{"formula": "C21H14BrFO2S", "sg": "P-1", "xc": "r2SCAN+rVV10", "mh* (3° from a) [mₑ]": 2.0, "hole effective mass at 17 degrees from the direction perpendicular to the ab plane [mₑ]": 6.2}